{"compound": "RuCo7Si8", "space_group": "R3", "system": "neutral Co vacancy (site 2 of 3), 32-atom cell, from the pure elements", "method": "vdW-DF2", "remark": "doubtful: it includes the strain energy of another functional's geometry", "formation energy [eV]": 0.41}